DFT results

1. Cl2 Cs1 Rb1 [P4/mmm]: PBE+D3(BJ) (remark: doubtful) hole mass (harmonic mean over directions) 1.558 m_e
2. Al3 N1 P3 Y1 [Cm]: vdW-DF-C09 hole mass (harmonic mean over directions) 0.476 m_e, energy of mixing from YAl3N4 and YAl3P4 in the Cm structure -77.63 meV/atom
3. Ge3 N8 Si2 Sn1 [Pm]: DFT-PBEsol (remark: doubtful) hole mass (harmonic mean over directions) 1.775 m_e
4. Ge5 N8 Sn1 [Pm]: DFT-PBEsol (remark: doubtful) hole mass (harmonic mean over directions) 4.595 m_e
5. SnGeSeTe [R3m]: PW91 (remark: doubtful: the gap is so narrow that the bands may be inverted) hole mass (harmonic mean over directions) 0.181 m_e
6. Cu2BiSbS4 [Pmn21]: DFT-r2SCAN hole mass (harmonic mean over directions) 5.110 m_e, energy of mixing from CuBiS2 and CuSbS2 in the Pnma structure 1.405 meV/atom
7. Ba1 In4 O10 Sr3 [P1]: DFT-PBE (remark: doubtful) hole mass (harmonic mean over directions) 0.789 m_e
8. 3R-WS2 [R3m], sheet, 4 layers: DFT (LDA) hole mass (harmonic mean over directions) 0.585 m_e